{"compound": "gaseous Ir(EtCp)(C2H4)", "system": "name: (ethylcyclopentadienyl)(ethylene)iridium", "method": "ωB97X-D3(BJ)", "shortest center-to-ligand Ir-C distance [Å]": 2.063, "maximum centre-to-ligand Ir–C distance [Å]": 2.255, "C2H4-Ir-EtCp angle [degrees]": 156}
{"compound": "gaseous Ir(allyl)(CO)3⁺", "system": "doublet, cation of: (allyl)tricarbonyliridium", "method": "ωB97X-D3(BJ)", "shortest center-to-ligand Ir-C distance [Å]": 1.974, "maximum centre-to-ligand Ir–C distance [Å]": 2.219, "smallest C–Ir–C bond angle [°]": 97, "θ_max(C–Ir–C) [°]": 98, "smallest C-Ir-allyl angle [degrees]": 100, "largest C-Ir-allyl angle [degrees]": 128}
{"compound": "gaseous IrCp(cod)", "system": "name: (1,5-cyclooctadiene)(cyclopentadienyl)iridium", "method": "ωB97X-D3(BJ)", "shortest center-to-ligand Ir-C distance [Å]": 2.089, "maximum centre-to-ligand Ir–C distance [Å]": 2.283, "Cp-Ir-cod angle [degrees]": 180}
{"compound": "gaseous IrCp(OH2)⁺", "system": "doublet, cation of: aqua(cyclopentadienyl)iridium", "method": "ωB97X-D3(BJ)", "shortest center-to-ligand Ir-C distance [Å]": 2.087, "maximum centre-to-ligand Ir–C distance [Å]": 2.254, "internuclear separation R(Ir–O) [Å]": 2.110, "Cp(centroid)–Ir–O [°]": 150}
{"compound": "gaseous IrCp(chd)", "system": "chd: 1,3-cyclohexadiene", "method": "PBE0-D3(BJ)", "smallest Ir-C interatomic distance, central atom to ligand [Å]": 2.103, "longest center-to-ligand Ir-C distance [Å]": 2.257, "intrinsic atomic orbital (IAO) charge of the central Ir atom [e]": 0.76, "QTAIM charge on the central Ir [e]": 0.54}
{"compound": "gaseous Ir(C5Me5)(CO)2⁺", "system": "doublet, cation of: dicarbonyl(pentamethylcyclopentadienyl)iridium", "method": "ωB97X-D3(BJ)", "shortest center-to-ligand Ir-C distance [Å]": 1.927, "maximum centre-to-ligand Ir–C distance [Å]": 2.245, "carbon–iridium–carbon angle [°]": 96, "C-Ir-C5Me5 angle [degrees]": 131}
{"compound": "gaseous IrCp(PH3)", "system": "name: (cyclopentadienyl)(phosphine)iridium", "method": "ωB97X-D3(BJ)", "shortest center-to-ligand Ir-C distance [Å]": 2.223, "maximum centre-to-ligand Ir–C distance [Å]": 2.280, "internuclear separation R(Ir–P) [Å]": 2.215, "Cp(centroid)–Ir–P [°]": 140}
{"compound": "gaseous IrMe(CO)⁺", "system": "doublet, cation of: carbonyl(methyl)iridium", "method": "ωB97X-D3(BJ)", "shortest center-to-ligand Ir-C distance [Å]": 1.833, "maximum centre-to-ligand Ir–C distance [Å]": 2.010, "carbon–iridium–carbon angle [°]": 95}